Calculated properties

Crystal	Symmetry	System	Method	Result
LaN2	P42/mnm	-	GGA-PBE	cell volume per atom 16 Å³/atom
GdFe₆Ga₆	Immm, No. 71	-	r²SCAN	density 8.14 g cm⁻³; decomposition energy ΔEd (compound minus competing phases) -5 meV per atom; atomisation energy per atom 4.04 eV atom⁻¹; density of states at the Fermi level 0.41 per eV per atom
HfIrPtSn	P6₃/mmc, No. 194	-	r²SCAN	magnetic moment 0.0 μ_B/atom
CrVO3	R-3	transition: Néel	PBE force theorem	Curie-Weiss temperature ΘCW from force-theorem exchange parameters -158 K; force-theorem magnon bandwidth 71 meV; spin-wave velocity c from force-theorem calculations 10.6 km/s